First-principles data

compound	symmetry	case	functional	remark	smallest Zn-O bond distance at the Zn core [Å]	length of the most extended zinc–oxygen bond at the zinc core [Å]
ZnO	P63mc, #186	basal Shockley partial with an angle of 90° between its Burgers vector and line direction, Burgers vector 1/3⟨1-100⟩, line along ⟨11-20⟩, glide plane (0001), core structure: glide set, unreconstructed, dipole array with cores 15 Å apart	r2SCAN meta-GGA	not checked against measurements; the cell has little or no gap, so it may not be converged	1.88	2.20